Crystal & Symmetry & Case & Theory & Remark & Result \\
\hline
YTaO4 & Pnc2 & on the lattice of ScTaO4 & HSE06+BSE & - & binding energy of the lowest direct exciton 0.556 eV; refractive index at 589 nm with excitons 2.218 \\
Sc₃NiCu₂ & P4/mmm & - & PET-OMat-S (machine-learned potential) & - & bulk modulus 93 GPa \\
TaPd2Ni & P4/mmm & -2.4% biaxial strain in the (001) plane & HSE03 & - & density of states within about 0.2 eV of the Fermi level 0.690 states/eV per atom; spin polarisation near the Fermi level 78.21 %; largest spin moment on one atom 0.422 μB; energy relative to the unstrained cell 17.90 meV/atom; mean in-plane stress, positive in tension -8.850 GPa \\
NbRuSi & I4mm & - & r2SCAN & - & density of states within about 0.2 eV of the Fermi level 0.571 states/eV per atom; mean Fermi velocity 4.112 10⁵ m/s; Drude plasma energy (mean over directions) 4.446 eV; Drude plasma energy (in the basal plane) 4.648 eV; Drude plasma energy (along c) 4.012 eV; resistivity times mean free path, ρλ (mean over directions) 11.34 10⁻¹⁶ Ω m² \\
CuAg₄In₃ & P6̄m2 & - & PET-OMat-S (machine-learned potential) & without LO-TO splitting & top optical phonon 190 cm-1 \\
Ag₂TeI₄ & I4/m & biaxially strained by +1.6% in the (100) plane, cell otherwise fixed & MACE-MPA-0 (machine-learned potential) & without LO-TO splitting & top optical phonon 130 cm-1 \\
AlAsS₃Se & P1 & - & LDA & - & hole mass (harmonic mean over directions) 0.853 m_e \\
Mg₃CdO₄ & Cmmm & - & r2SCAN+D3(BJ)-ATM & - & static permittivity 13.1 \\
Ba₂ZrSnO₆ & Fm3̄m & - & PBEsol & - & highest zone-centre vibration of the computed cell 771.3 cm⁻¹ \\
CaLa2Cu & P4mm & - & PBEsol & - & bulk modulus 30 GPa \\
PdAu₂InSb₂ & P4̄m2 & - & r2SCAN & - & volume 23.1 Å³/atom \\
Zr2Ti2GeSi & P4mm & +2% biaxial strain in the (001) plane & HISS & without LO-TO splitting & top optical phonon 351 cm-1 \\
Be₂SnSiAs₄ & I4̄ & (110) plane strained biaxially by +1.6% & vdW-DF-cx & - & energy relative to the unstrained cell 5.114 meV/atom; mean in-plane stress, positive in tension 2.463 GPa \\
Al₂InGaTe₂SeS & Cm & - & r2SCAN+D3(BJ) & - & hole mass (harmonic mean over directions) 0.474 m_e; highest zone-centre vibration of the computed cell 380.0 cm⁻¹; energy of mixing from In3GaTe2SeS and Al3GaTe2SeS in the Cm structure -9.909 meV/atom \\
Sr₂SSe & P4/mmm & (110) plane strained biaxially by -0.75% & optB86b-vdW & - & volume 28.4 Å³/atom \\
ZrMo2N3 & P4/nmm & - & HISS & - & density of states within about 0.4 eV of the Fermi level 0.392 states/eV per atom \\